Mg8Ir2MnCu (P422) was studied in LDA+SOC (remark: not the ground state), where its magnetic moment equals 0.3 μB/atom.